DFT results

At the HISS level, an O vacancy with two H inside, in amorphous InZnO (cation ratio In:Zn = 1:5) (remark: a learned potential made the glass; not checked against measurements; a larger cell would probably lower r2SCAN's barrier at most sites) shows a between-site standard deviation of the minimum single-jump migration energy Em for going from two H on metal atoms to one on metal and one in an OH group at charge 0 of 0.41 eV. At the r2SCAN meta-GGA level, interstitial H in amorphous In-Ga oxide (In:Ga = 3:1) (remark: a learned potential made the glass; not checked against measurements; in r2SCAN it would probably ionise first at some sites) shows a standard deviation over sites of the lowest single-hop migration barrier for H moving between metal atoms, charge state -1 of 0.31 eV. According to DD-PBE0, single hydrogen atom at an oxygen vacancy site in a-InGaZnO4 (remark: a learned potential made the glass; not checked against measurements; in r2SCAN it would probably ionise first at some sites) has a SD over sites of the lowest one-hop barrier from H on a metal to a hydroxyl, charge state +1 of 0.28 eV and a standard deviation over sites of the lowest single-hop migration barrier for H moving between metal atoms, charge state +1 of 0.65 eV. According to DD-PBE0, interstitial H in amorphous In-Zn oxide (In:Zn = 1:1) (remark: a learned potential made the glass; not checked against measurements) has a standard deviation over sites of the lowest single-hop barrier for proton transfer to another O, charge +1 of 0.29 eV.